freestanding (001)-oriented monoclinic Hf0.5Zr0.5O2 (P21/c) thin film with a thickness of 6 cation layers, Hf and Zr in alternate planes, with 4 H2O taken up on each face per 27 Å² cell
functional: PBEsol on r2SCAN+rVV10 geometries
remark: not checked against measurements; some molecules are loosely bound and turn easily; sensitive to the arrangement of H
abs(E_vac(top face) − E_vac(bottom face)): 0.16 eV